Relaxed structures from a DFT study of Ni on Zn's site in MgZn7Se8 (F-43m)

They can include metastable forms and reference structures, such as a clean host or a free molecule. Learned potentials proposed many of the starting structures, and made any amorphous part.

A periodic cell (Mg4NiSe32Zn27, charge -2), relaxed in r2SCAN with forces of up to 0.11 eV/Å left:
64
Lattice="0 11.4043 0 -11.4043 0 0 0 0 11.4043" pbc="T T T"
Mg -5.706 5.686 0.016
Zn -8.572 8.536 0.032
Zn -2.829 8.551 0.029
Zn -5.687 11.4 0.028
Mg -11.361 0.05 0.054
Zn -8.596 2.768 0.074
Zn -2.797 2.909 0.057
Zn -0.054 5.64 0.063
Se -4.253 1.427 1.43
Se -9.973 7.098 1.443
Se -7.117 9.962 1.434
Se -10.014 1.517 1.536
Se -7.164 4.231 1.472
Se -1.352 4.2 1.503
Se -4.244 7.16 1.465
Se -1.441 9.953 1.474
Zn -8.593 0.052 2.788
Ni -0.021 2.857 2.839
Zn -2.798 5.647 2.792
Zn -2.788 0.053 2.92
Zn -5.697 2.839 2.865
Zn -8.596 5.631 2.934
Zn -11.381 8.547 2.865
Zn -5.702 8.538 2.88
Se -7.163 1.452 4.25
Se -1.329 1.52 4.182
Se -10.016 4.164 4.18
Se -1.449 7.146 4.238
Se -4.226 9.939 4.247
Se -4.253 4.274 4.275
Se -7.124 7.119 4.3
Se -9.964 9.994 4.276
Zn -0.054 0.061 5.639
Zn -2.788 2.784 5.648
Zn -8.594 2.913 5.649
Mg -5.691 0.004 5.699
Mg -11.361 5.649 5.651
Zn -5.687 5.676 5.706
Zn -8.578 8.543 5.707
Zn -2.823 8.543 5.7
Se -9.967 1.426 7.111
Se -7.117 4.268 7.143
Se -4.26 7.123 7.132
Se -1.409 9.983 7.123
Se -4.225 1.456 7.168
Se -1.44 4.229 7.153
Se -9.959 7.146 7.175
Se -7.161 9.94 7.168
Zn -2.822 0.003 8.564
Zn -11.381 2.837 8.56
Zn -5.702 2.823 8.57
Zn -8.571 5.67 8.572
Zn -2.83 5.673 8.553
Zn -5.701 8.539 8.566
Zn -0.026 8.539 8.569
Zn -8.58 11.402 8.563
Se -4.243 4.237 9.947
Se -7.125 1.402 9.989
Se -1.449 1.464 9.961
Se -9.973 4.259 10.01
Se -1.431 7.114 9.992
Se -7.17 7.153 9.954
Se -9.959 9.933 9.96
Se -4.26 9.973 9.984

A periodic cell (Mg4NiSe32Zn27, charge -1, atomic moments summing to 1 μB), relaxed in r2SCAN:
64
Lattice="0 11.4043 0 -11.4043 0 0 0 0 11.4043" pbc="T T T"
Zn -5.691 0.016 0.014
Mg -11.367 0.05 0.038
Zn -8.572 2.824 0.036
Zn -2.833 2.893 0.023
Zn -0.03 5.682 0.026
Zn -8.573 8.561 0.019
Zn -2.832 8.575 0.01
Se -4.259 1.435 1.429
Se -7.146 4.254 1.448
Se -1.409 4.272 1.444
Se -9.978 7.123 1.431
Se -7.122 9.984 1.422
Se -9.956 1.513 1.516
Se -4.243 7.186 1.456
Se -1.447 9.97 1.465
Zn -8.566 0.032 2.826
Zn -5.692 2.865 2.847
Ni -0.05 2.851 2.838
Zn -2.836 5.688 2.817
Zn -2.826 0.031 2.897
Zn -8.577 5.662 2.876
Zn -11.389 8.568 2.851
Zn -5.715 8.554 2.865
Se -7.141 1.463 4.24
Se -9.97 4.18 4.185
Se -1.445 7.16 4.228
Se -4.237 9.94 4.246
Se -1.389 1.458 4.259
Se -4.26 4.282 4.274
Se -7.135 7.123 4.279
Se -9.97 9.996 4.275
Mg -5.691 0.004 5.702
Zn -0.03 0.026 5.681
Zn -2.831 2.814 5.68
Zn -8.571 2.874 5.667
Mg -11.373 5.665 5.653
Zn -5.693 5.697 5.694
Zn -2.829 8.549 5.694
Zn -8.564 8.561 5.694
Se -9.974 1.432 7.117
Se -1.447 4.242 7.143
Se -7.13 4.286 7.122
Se -4.271 7.138 7.123
Se -9.952 7.159 7.149
Se -1.422 9.984 7.13
Se -4.24 1.462 7.174
Se -7.166 9.953 7.161
Zn -11.39 2.862 8.549
Zn -2.828 5.703 8.537
Zn -8.562 0.016 8.555
Zn -2.83 0.016 8.567
Zn -5.714 2.853 8.554
Zn -8.573 5.694 8.556
Zn -5.704 8.561 8.557
Zn -0.003 8.555 8.554
Se -4.239 4.255 9.926
Se -7.176 7.173 9.941
Se -9.949 9.958 9.949
Se -7.125 1.428 9.983
Se -1.444 1.48 9.955
Se -9.975 4.278 9.991
Se -1.423 7.138 9.976
Se -4.268 9.991 9.979
Mg -5.694 5.716 11.396

A periodic cell (Mg4NiSe32Zn27, charge +1, atomic moments summing to 2.5 μB), relaxed in r2SCAN:
64
Lattice="0 11.4043 0 -11.4043 0 0 0 0 11.4043" pbc="T T T"
Zn -8.561 2.88 0.003
Zn -11.389 5.693 0.008
Se -4.288 1.421 1.421
Se -9.984 7.132 1.424
Se -1.452 9.944 1.448
Se -7.141 9.982 1.424
Se -9.977 1.501 1.518
Se -7.156 4.247 1.455
Se -1.411 4.237 1.463
Se -4.231 7.16 1.464
Zn -2.837 0.006 2.816
Ni -11.394 2.881 2.827
Zn -5.702 2.856 2.846
Zn -8.557 5.702 2.82
Zn -0.011 8.551 2.846
Zn -2.864 5.709 2.893
Zn -5.699 8.557 2.865
Zn -8.55 11.386 2.892
Se -7.154 1.463 4.238
Se -1.36 1.495 4.206
Se -9.973 4.186 4.203
Se -1.458 7.17 4.245
Se -4.22 9.966 4.231
Se -4.288 4.279 4.28
Se -7.144 7.121 4.271
Se -9.982 9.966 4.277
Zn -11.379 0.011 5.69
Mg -5.689 0 5.702
Zn -8.547 2.81 5.721
Zn -2.836 2.883 5.694
Zn -5.711 5.712 5.713
Mg -0.008 5.705 5.697
Zn -8.551 8.55 5.72
Zn -2.857 8.562 5.706
Se -9.982 1.426 7.139
Se -4.22 1.47 7.141
Se -7.139 4.278 7.124
Se -4.276 7.136 7.127
Se -1.419 10.001 7.105
Se -1.452 4.253 7.16
Se -9.95 7.159 7.159
Se -7.156 9.951 7.156
Zn -0.015 8.557 8.549
Zn -2.857 11.399 8.544
Zn -5.699 2.836 8.55
Zn -0.01 2.856 8.553
Zn -8.56 5.711 8.56
Zn -2.853 5.706 8.551
Zn -5.71 8.554 8.553
Zn -8.552 11.389 8.557
Se -1.457 1.457 9.935
Se -4.231 4.239 9.945
Se -7.161 7.164 9.943
Se -9.951 9.949 9.947
Se -7.146 1.432 9.987
Se -9.984 4.276 9.974
Se -1.421 7.116 9.988
Se -4.276 9.979 9.972
Mg -0.009 0.006 11.403
Zn -2.865 2.808 11.394
Mg -5.696 5.708 11.398
Zn -8.561 8.547 11.393
Zn -2.853 8.552 11.398
Zn -5.714 11.393 11.393

A periodic cell (Mg8NiSe64Zn55, atomic moments summing to 1.8 μB), relaxed in r2SCAN:
128
Lattice="-11.4043 0 11.4043 0 11.4043 11.4043 -11.4043 11.4043 0" pbc="T T T"
Mg -5.697 5.695 0.004
Zn -8.555 8.552 0.005
Ni -0.095 2.803 2.898
Zn -5.697 2.85 2.853
Zn -8.549 5.702 2.852
Zn -11.404 8.556 2.853
Se -4.265 4.267 4.279
Se -7.126 7.128 4.277
Se -9.981 9.982 4.275
Se -12.834 12.779 4.324
Zn -8.549 2.853 5.702
Mg -11.4 5.702 5.702
Zn -5.694 5.704 5.697
Zn -8.551 8.562 5.698
Zn -11.404 11.373 5.736
Zn -14.256 14.245 5.719
Se -7.12 4.277 7.124
Se -4.27 7.129 7.127
Se -12.839 9.957 7.15
Se -9.98 12.83 7.126
Se -9.941 7.168 7.154
Se -7.16 9.947 7.161
Se -15.653 12.859 7.175
Se -12.859 15.643 7.16
Zn -8.544 5.714 8.542
Zn -2.841 5.705 8.548
Zn -5.696 8.561 8.548
Zn -8.55 11.41 8.547
Zn -8.555 0.001 8.556
Zn -11.398 2.858 8.553
Zn -5.708 2.853 8.562
Zn -14.251 5.695 8.56
Zn -17.107 8.549 8.558
Zn -11.399 8.546 8.562
Zn -14.26 11.397 8.566
Zn -11.403 14.256 8.553
Zn -8.555 17.103 8.555
Se -7.153 7.168 9.94
Se -9.939 9.95 9.938
Se -12.861 12.862 9.944
Se -15.636 15.648 9.938
Se -9.963 4.286 9.969
Se -12.831 7.127 9.979
Se -15.685 9.969 9.992
Se -4.27 9.98 9.978
Se -18.54 12.83 9.989
Se -7.126 12.829 9.979
Se -9.978 15.675 9.982
Se -12.824 18.532 9.98
Zn -14.223 2.848 11.425
Zn -8.562 2.864 11.418
Zn -11.387 5.713 11.394
Mg -5.687 5.711 11.395
Zn -14.251 8.547 11.413
Zn -8.544 8.565 11.396
Zn -2.841 8.561 11.404
Mg -22.793 11.431 11.434
Zn -17.109 11.407 11.412
Mg -11.4 11.403 11.403
Zn -5.694 11.41 11.405
Zn -14.251 14.256 11.403
Zn -8.549 14.255 11.406
Zn -11.401 17.106 11.406
Se -12.757 4.272 12.836
Se -9.964 7.136 12.821
Se -18.542 9.984 12.837
Se -7.12 9.982 12.829
Se -15.675 12.831 12.832
Se -4.264 12.828 12.839
Se -12.827 15.679 12.831
Se -9.978 18.529 12.835
Se -15.633 7.145 12.872
Se -12.86 9.945 12.865
Se -21.385 12.945 12.919
Se -9.942 12.863 12.863
Se -7.16 15.643 12.869
Se -18.554 15.657 12.854
Se -15.637 18.572 12.862
Se -12.858 21.353 12.869
Zn -8.565 5.689 14.246
Zn -14.223 5.684 14.262
Zn -5.708 8.544 14.255
Zn -17.103 8.552 14.255
Zn -11.398 8.554 14.25
Zn -19.978 11.431 14.256
Zn -14.25 11.406 14.255
Zn -8.55 11.406 14.255
Zn -17.103 14.261 14.251
Zn -11.401 14.256 14.256
Zn -14.251 17.109 14.256
Zn -14.258 22.793 14.267
Se -15.641 9.946 15.644
Se -18.561 12.867 15.644
Se -7.155 12.862 15.65
Se -21.386 15.59 15.564
Se -9.94 15.647 15.646
Se -12.861 18.568 15.65
Se -12.849 7.164 15.651
Se -9.975 9.978 15.679
Se -12.826 12.83 15.681
Se -15.675 15.679 15.679
Se -18.541 18.52 15.68
Se -15.652 21.334 15.651
Zn -14.25 8.554 17.105
Zn -8.555 8.55 17.107
Mg -17.103 11.404 17.105
Zn -11.4 11.406 17.106
Zn -19.979 14.256 17.081
Zn -14.25 14.257 17.107
Mg -22.794 17.074 17.077
Zn -17.11 17.1 17.105
Zn -14.26 19.947 17.115
Mg -17.108 22.801 17.112
Se -12.824 9.978 18.532
Se -9.975 12.832 18.532
Se -18.543 15.673 18.525
Se -15.685 18.518 18.541
Se -15.642 12.865 18.563
Se -12.86 15.647 18.566
Se -21.353 18.552 18.556
Se -18.571 21.341 18.574
Zn -14.25 11.408 19.958
Zn -17.104 14.257 19.96
Zn -22.803 19.957 19.958
Se -12.849 12.861 21.348
Se -15.632 15.637 21.364
Se -18.565 18.561 21.354
Se -21.351 21.356 21.361

A periodic cell (Mg8NiSe64Zn55, charge -1, atomic moments summing to 1 μB), relaxed in r2SCAN:
128
Lattice="-11.4043 0 11.4043 0 11.4043 11.4043 -11.4043 11.4043 0" pbc="T T T"
Zn -8.551 5.707 2.848
Zn -5.691 2.85 2.851
Ni -0.058 2.877 2.877
Zn -11.406 8.574 2.855
Zn -14.246 11.42 2.89
Se -12.803 12.827 4.239
Se -4.264 4.268 4.271
Se -7.125 7.126 4.279
Se -9.975 9.983 4.279
Zn -8.552 2.849 5.706
Mg -11.404 5.702 5.706
Zn -5.691 5.692 5.694
Zn -14.262 8.556 5.707
Zn -8.56 8.561 5.698
Zn -11.441 11.424 5.681
Zn -14.225 14.205 5.665
Se -7.127 4.276 7.13
Se -4.275 7.126 7.129
Se -12.835 9.969 7.134
Se -9.979 12.828 7.114
Se -12.861 15.639 7.141
Se -9.942 7.159 7.164
Se -7.159 9.944 7.163
Se -15.651 12.86 7.161
Zn -14.26 11.399 8.548
Zn -8.563 11.412 8.543
Zn -11.406 14.251 8.531
Zn -14.244 17.096 8.538
Zn -11.407 2.855 8.576
Zn -14.261 5.705 8.559
Zn -8.56 5.696 8.565
Zn -11.41 8.553 8.554
Zn -5.702 8.555 8.555
Zn -19.961 11.402 8.562
Zn -17.11 14.248 8.556
Se -7.157 7.159 9.948
Se -9.941 9.942 9.944
Se -12.861 12.858 9.942
Se -15.644 15.647 9.94
Se -9.977 4.275 9.991
Se -12.833 7.13 9.974
Se -15.687 9.973 9.976
Se -4.275 9.978 9.98
Se -18.542 12.831 9.987
Se -7.128 12.826 9.976
Se -9.982 15.675 9.973
Se -12.832 18.529 9.974
Zn -14.247 2.888 11.427
Zn -11.443 5.679 11.431
Zn -14.26 8.547 11.399
Zn -8.562 8.542 11.412
Zn -19.96 8.563 11.401
Zn -17.115 11.4 11.401
Mg -11.406 11.397 11.4
Zn -5.698 11.412 11.413
Zn -14.256 14.252 11.398
Zn -8.552 14.257 11.399
Mg -17.108 17.097 11.407
Zn -11.402 17.109 11.4
Zn -14.248 19.965 11.41
Mg -22.79 11.451 11.455
Zn -19.993 14.228 11.456
Se -12.804 4.237 12.835
Se -9.977 7.113 12.831
Se -18.542 9.982 12.834
Se -7.129 9.973 12.829
Se -15.679 12.825 12.828
Se -4.273 12.827 12.834
Se -12.832 15.679 12.83
Se -9.981 18.534 12.831
Se -15.653 7.16 12.861
Se -12.863 9.938 12.861
Se -21.398 12.926 12.933
Se -9.946 12.859 12.86
Se -18.561 15.646 12.865
Se -7.162 15.646 12.863
Se -15.648 18.564 12.858
Se -12.869 21.356 12.865
Zn -14.228 5.668 14.206
Zn -17.109 8.556 14.247
Zn -19.991 11.45 14.23
Zn -11.406 8.53 14.251
Zn -14.257 11.398 14.252
Zn -8.552 11.4 14.257
Zn -17.117 14.254 14.256
Zn -11.404 14.255 14.254
Zn -19.979 17.07 14.288
Zn -14.258 17.113 14.259
Zn -17.111 19.952 14.26
Se -12.861 7.138 15.643
Se -15.645 9.939 15.65
Se -7.162 12.859 15.65
Se -21.361 15.595 15.594
Se -9.945 15.646 15.648
Se -9.983 9.971 15.677
Se -12.831 12.827 15.681
Se -18.56 12.859 15.65
Se -15.679 15.679 15.681
Se -18.532 18.53 15.679
Se -12.861 18.566 15.651
Se -15.66 21.337 15.652
Zn -14.244 8.539 17.097
Mg -17.107 11.404 17.102
Zn -11.403 11.4 17.109
Zn -19.983 14.286 17.068
Zn -14.258 14.258 17.112
Mg -22.773 17.056 17.059
Zn -17.117 17.107 17.108
Zn -19.962 19.944 17.104
Mg -17.107 22.801 17.111
Se -12.833 9.972 18.533
Se -9.982 12.83 18.537
Se -18.535 15.675 18.53
Se -15.685 18.528 18.533
Se -15.648 12.857 18.567
Se -12.862 15.647 18.569
Se -21.365 18.554 18.554
Se -18.576 21.345 18.566
Zn -19.961 17.104 19.943
Zn -14.247 11.412 19.967
Zn -17.111 14.263 19.952
Zn -22.802 19.958 19.957
Zn -17.114 19.954 19.955
Se -15.658 15.648 21.342
Se -18.575 18.561 21.348
Se -12.867 12.863 21.363
Se -21.366 21.362 21.363
Mg -17.106 17.107 22.804

A periodic cell (Mg8NiSe64Zn55, charge +1, atomic moments summing to 2.5 μB), relaxed in r2SCAN:
128
Lattice="-11.4043 0 11.4043 0 11.4043 11.4043 -11.4043 11.4043 0" pbc="T T T"
Mg -0.005 0.002 0.002
Zn -2.85 5.708 2.878
Zn -5.698 8.55 2.859
Zn -8.542 11.396 2.877
Ni -11.409 14.221 2.852
Se -12.797 12.872 4.241
Se -4.28 4.273 4.274
Se -7.129 7.125 4.276
Se -9.979 9.973 4.274
Zn -2.855 2.886 5.71
Zn -5.708 5.711 5.711
Mg -0.004 5.693 5.694
Zn -8.546 8.547 5.713
Zn -14.25 8.552 5.697
Zn -2.854 8.557 5.71
Zn -11.38 11.405 5.706
Mg -5.695 11.394 5.712
Zn -8.552 14.239 5.704
Se -7.13 4.27 7.129
Se -4.274 7.123 7.131
Se -12.827 9.985 7.12
Se -9.976 12.831 7.132
Se -9.949 7.158 7.16
Se -7.159 9.94 7.165
Se -15.637 12.865 7.152
Se -12.854 15.645 7.167
Zn -8.549 5.71 8.549
Zn -5.698 2.862 8.552
Zn -2.85 5.708 8.558
Zn -5.702 8.55 8.557
Zn -17.106 8.554 8.553
Zn -11.399 8.552 8.555
Zn 0 8.551 8.553
Zn -14.249 11.41 8.556
Zn -8.544 11.396 8.561
Zn -2.854 11.399 8.552
Zn -11.402 14.255 8.569
Zn -5.699 14.251 8.555
Zn -8.553 17.107 8.558
Se -9.947 9.943 9.946
Se -12.86 12.859 9.949
Se -15.642 15.643 9.945
Se -9.982 4.27 9.974
Se -12.829 7.114 9.991
Se -7.161 7.154 9.95
Se -15.677 9.978 9.977
Se -4.274 9.972 9.98
Se -18.536 12.827 9.984
Se -7.128 12.829 9.98
Se -9.973 15.678 9.981
Se -12.824 18.529 9.981
Zn -8.54 2.881 11.391
Zn -11.385 5.701 11.409
Zn -14.253 8.557 11.408
Zn -8.547 8.559 11.398
Zn -2.851 8.551 11.401
Zn -17.099 11.406 11.409
Mg -11.401 11.402 11.409
Zn -5.707 11.396 11.396
Zn -2.848 14.237 11.404
Zn -14.25 14.256 11.407
Zn -8.554 14.253 11.409
Mg -17.096 17.11 11.401
Zn -11.404 17.102 11.408
Mg -5.702 17.1 11.407
Zn -8.555 19.951 11.404
Se -9.98 7.132 12.833
Se -18.538 9.981 12.832
Se -7.128 9.976 12.834
Se -15.676 12.827 12.832
Se -4.278 12.83 12.83
Se -12.829 15.677 12.833
Se -9.974 18.528 12.831
Se -12.77 4.217 12.895
Se -15.635 7.147 12.864
Se -12.864 9.944 12.864
Se -21.376 12.918 12.909
Se -9.945 12.86 12.864
Se -18.557 15.642 12.868
Se -7.162 15.646 12.863
Se -15.643 18.564 12.865
Se -12.854 21.346 12.866
Zn -8.548 5.71 14.23
Zn -5.699 8.554 14.248
Zn -2.853 11.403 14.226
Zn -11.408 8.567 14.26
Zn -14.252 11.404 14.26
Zn -8.556 11.408 14.255
Zn -17.089 14.252 14.261
Zn -11.402 14.254 14.256
Zn -5.716 14.254 14.253
Zn -14.251 17.105 14.255
Zn -8.554 17.101 14.257
Zn -11.405 19.942 14.255
Se -15.645 9.942 15.648
Se -7.16 12.86 15.649
Se -21.4 15.585 15.575
Se -9.944 15.644 15.648
Se -15.635 21.357 15.643
Se -12.858 7.162 15.652
Se -9.976 9.977 15.682
Se -12.829 12.828 15.681
Se -18.56 12.862 15.65
Se -15.676 15.678 15.683
Se -18.54 18.521 15.681
Se -12.861 18.561 15.65
Zn -8.555 8.558 17.108
Zn -11.406 11.405 17.106
Mg -5.701 11.405 17.101
Zn -14.253 14.251 17.107
Zn -8.556 14.255 17.102
Zn -17.101 17.103 17.106
Mg -11.402 17.099 17.105
Se -12.827 9.975 18.536
Se -9.977 12.827 18.532
Se -18.541 15.677 18.524
Se -15.677 18.533 18.532
Se -15.646 12.861 18.567
Se -12.865 15.646 18.566
Se -21.348 18.554 18.556
Se -18.562 21.35 18.565
Zn -11.41 14.25 19.945
Zn -8.556 11.403 19.951
Zn -14.254 17.103 19.955
Se -12.858 12.86 21.351
Se -15.634 15.644 21.361
Se -18.56 18.563 21.351
Se -21.347 21.354 21.356

A periodic cell (Mg4NiSe32Zn27, atomic moments summing to 1.8 μB), relaxed in r2SCAN:
64
Lattice="0 11.4043 0 -11.4043 0 0 0 0 11.4043" pbc="T T T"
Mg -11.389 0.022 0.028
Zn -5.696 0.021 0.023
Zn -8.574 2.853 0.036
Mg -5.696 5.702 0.001
Zn -8.56 8.547 0.017
Se -4.24 1.44 1.433
Se -1.361 4.293 1.408
Se -9.976 7.127 1.424
Se -7.145 10.007 1.431
Se -10.001 1.535 1.516
Se -7.139 4.238 1.464
Se -4.245 7.176 1.457
Se -1.44 9.942 1.463
Zn -8.575 5.666 2.848
Zn -2.833 5.706 2.824
Zn -8.588 0.033 2.86
Zn -5.687 2.836 2.866
Ni -0.118 2.835 2.866
Zn -11.393 8.543 2.868
Zn -5.728 8.563 2.858
Zn -2.828 11.399 2.861
Se -10.001 4.185 4.167
Se -1.45 7.151 4.243
Se -4.241 9.941 4.236
Se -1.402 1.395 4.307
Se -7.154 1.451 4.25
Se -4.24 4.27 4.262
Se -7.14 7.106 4.264
Se -9.964 9.969 4.288
Zn -8.589 2.841 5.669
Zn -2.828 2.84 5.707
Mg -11.389 5.674 5.679
Zn -5.698 5.679 5.682
Zn -8.542 8.529 5.72
Zn -2.843 8.544 5.689
Zn -11.385 11.379 5.728
Mg -5.686 11.395 5.712
Se -9.964 1.414 7.138
Se -7.145 4.27 7.099
Se -4.283 7.126 7.111
Se -1.433 9.976 7.13
Se -4.24 1.466 7.166
Se -1.439 4.238 7.163
Se -9.952 7.148 7.159
Se -7.15 9.936 7.17
Zn -5.728 2.844 8.543
Zn -2.855 5.702 8.529
Zn -0.007 8.564 8.541
Zn -2.844 0.013 8.563
Zn -11.393 2.834 8.565
Zn -8.56 5.685 8.559
Zn -5.705 8.533 8.572
Zn -8.541 11.386 8.577
Se -4.246 4.245 9.93
Se -7.139 1.437 9.999
Se -1.45 1.459 9.955
Se -9.975 4.278 9.981
Se -1.436 7.146 9.959
Se -7.172 7.152 9.954
Se -9.951 9.947 9.958
Se -4.284 9.995 9.979
Zn -2.834 2.878 11.399
Zn -0.002 5.734 11.373
Zn -2.856 8.576 11.402

A periodic cell (Mg4NiSe32Zn27, charge +1, net moment 3 μB), relaxed in HSE06:
64
Lattice="0 11.4043 0 -11.4043 0 0 0 0 11.4043" pbc="T T T"
Mg -11.388 0.017 0.02
Zn -8.561 2.848 0.018
Mg -5.699 5.704 -0.001
Zn -8.558 8.544 0.003
Zn -2.849 8.557 -0.001
Zn -5.709 11.396 0.002
Se -4.279 1.422 1.428
Se -1.482 4.299 1.386
Se -9.982 7.119 1.429
Se -7.141 9.984 1.426
Se -9.973 1.498 1.522
Se -7.153 4.248 1.453
Se -4.249 7.172 1.457
Se -1.451 9.953 1.452
Zn -5.7 2.856 2.847
Ni -0.021 2.928 2.802
Zn -0.006 8.548 2.846
Zn -2.823 0.013 2.853
Zn -8.554 5.687 2.853
Zn -2.877 5.719 2.88
Zn -5.705 8.561 2.862
Zn -8.552 11.39 2.875
Se -7.155 1.46 4.24
Se -1.359 1.48 4.223
Se -9.95 4.189 4.227
Se -1.454 7.155 4.246
Se -4.228 9.958 4.236
Se -4.277 4.274 4.279
Se -7.131 7.124 4.271
Se -9.981 9.972 4.274
Zn -11.394 0.003 5.695
Mg -5.685 0.001 5.699
Zn -8.539 2.817 5.725
Zn -2.823 2.847 5.686
Mg -11.388 5.684 5.688
Zn -5.705 5.699 5.706
Zn -8.551 8.543 5.71
Zn -2.849 8.554 5.705
Se -9.982 1.427 7.135
Se -4.229 1.466 7.149
Se -7.135 4.278 7.126
Se -4.278 7.132 7.125
Se -1.423 9.992 7.112
Se -1.452 4.25 7.153
Se -9.95 7.154 7.158
Se -7.159 9.957 7.15
Zn -5.706 2.836 8.547
Zn -2.847 5.702 8.546
Zn -0.002 8.56 8.547
Zn -2.85 11.396 8.548
Zn -0.006 2.856 8.556
Zn -8.558 5.7 8.561
Zn -5.705 8.554 8.552
Zn -8.552 11.394 8.563
Se -1.453 1.453 9.945
Se -4.249 4.247 9.933
Se -7.16 7.162 9.944
Se -7.135 1.432 9.985
Se -9.981 4.273 9.984
Se -1.429 7.136 9.97
Se -9.951 9.95 9.956
Se -4.279 9.982 9.976
Zn -2.884 2.809 11.377
Zn -11.402 5.712 11.39

A periodic cell (Mg4NiSe32Zn27, net moment 2 μB), relaxed in HSE06:
64
Lattice="0 11.4043 0 -11.4043 0 0 0 0 11.4043" pbc="T T T"
Mg -11.388 0.033 0.013
Zn -5.704 0.005 0.005
Zn -2.825 2.855 0.015
Zn -2.848 8.554 0.006
Se -4.266 1.432 1.422
Se -7.136 4.263 1.439
Se -1.362 4.258 1.442
Se -9.97 7.141 1.416
Se -7.136 9.989 1.428
Se -1.446 9.961 1.446
Se -9.965 1.53 1.475
Se -4.234 7.151 1.461
Zn -8.57 0.028 2.842
Zn -5.697 2.858 2.844
Zn -8.55 5.701 2.832
Zn -2.824 5.685 2.846
Zn -5.713 8.542 2.846
Zn -11.402 8.559 2.845
Ni -0.054 2.797 2.9
Zn -2.873 11.379 2.854
Se -7.155 1.464 4.238
Se -9.967 4.223 4.172
Se -1.448 7.162 4.243
Se -1.473 1.386 4.318
Se -4.267 4.28 4.27
Se -7.132 7.126 4.272
Se -4.262 9.934 4.251
Se -9.975 9.991 4.269
Mg -5.704 0.006 5.695
Zn -2.873 2.85 5.729
Zn -8.57 2.858 5.674
Mg -11.389 5.688 5.669
Zn -5.704 5.697 5.697
Zn -2.856 8.542 5.704
Zn -8.556 8.558 5.697
Zn -0.008 11.383 5.724
Se -9.975 1.432 7.117
Se -7.136 4.273 7.116
Se -1.447 4.257 7.147
Se -4.277 7.122 7.127
Se -9.956 7.155 7.143
Se -1.436 9.967 7.14
Se -4.261 1.451 7.172
Se -7.157 9.956 7.15
Zn -8.556 0.005 8.549
Zn -11.402 2.857 8.548
Zn -8.55 5.711 8.539
Zn -5.701 8.559 8.547
Zn -5.713 2.856 8.563
Zn -2.849 5.697 8.554
Zn -0.001 8.546 8.56
Zn -2.856 11.402 8.565
Se -1.448 1.458 9.945
Se -7.154 7.165 9.94
Se -7.13 1.429 9.979
Se -4.235 4.242 9.956
Se -9.97 4.287 9.965
Se -1.426 7.128 9.979
Se -9.955 9.962 9.951
Se -4.278 9.979 9.984
Zn -8.547 2.871 11.401
Zn -11.392 5.706 11.4
Mg -5.684 5.72 11.387
Zn -8.55 8.565 11.395

A periodic cell (Mg4NiSe32Zn27, charge -1, net moment 1 μB), relaxed in HSE06:
64
Lattice="0 11.4043 0 -11.4043 0 0 0 0 11.4043" pbc="T T T"
Zn -5.697 0.008 0.009
Mg -11.361 0.05 0.034
Zn -8.562 2.828 0.03
Zn -2.829 2.899 0.023
Zn -0.028 5.689 0.018
Zn -8.558 8.557 0.007
Zn -2.841 8.567 0.009
Se -4.261 1.435 1.422
Se -7.138 4.265 1.443
Se -1.416 4.296 1.44
Se -9.97 7.128 1.425
Se -4.252 7.175 1.449
Se -7.122 9.979 1.427
Se -9.939 1.495 1.491
Se -1.443 9.972 1.451
Zn -8.561 0.032 2.827
Ni -0.056 2.834 2.829
Zn -5.698 2.86 2.849
Zn -2.841 5.697 2.821
Zn -2.826 0.028 2.891
Zn -8.573 5.666 2.879
Zn -11.398 8.56 2.851
Zn -5.706 8.554 2.856
Se -9.976 4.203 4.196
Se -1.453 7.16 4.247
Se -4.245 9.949 4.248
Se -1.414 1.446 4.282
Se -7.137 1.454 4.253
Se -4.268 4.288 4.277
Se -7.126 7.132 4.274
Se -9.966 9.988 4.274
Mg -5.688 0.004 5.705
Zn -0.023 0.025 5.684
Zn -2.836 2.825 5.688
Zn -8.574 2.88 5.662
Mg -11.371 5.67 5.653
Zn -5.701 5.701 5.702
Zn -8.558 8.553 5.702
Zn -2.842 8.555 5.702
Se -9.964 1.434 7.125
Se -7.13 4.277 7.126
Se -1.446 4.26 7.146
Se -4.272 7.135 7.127
Se -9.96 7.152 7.149
Se -1.419 9.982 7.132
Se -4.247 1.46 7.167
Se -7.152 9.955 7.153
Zn -2.841 5.704 8.548
Zn -8.555 0.006 8.557
Zn -2.841 0.009 8.56
Zn -11.399 2.859 8.552
Zn -5.706 2.856 8.554
Zn -8.56 5.702 8.553
Zn -5.7 8.56 8.554
Zn 0 8.555 8.554
Se -4.248 4.256 9.941
Se -7.156 7.165 9.944
Se -7.119 1.432 9.974
Se -1.451 1.464 9.958
Se -9.97 4.282 9.982
Se -1.426 7.142 9.972
Se -9.956 9.958 9.955
Se -4.27 9.985 9.978
Mg -5.692 5.718 11.394
